First-principles data

At the r²SCAN level, TaNb6 [I4/mmm] (+0.8% biaxial strain in the (001) plane) shows an out-of-plane strain normal to (001) of -0.953 %.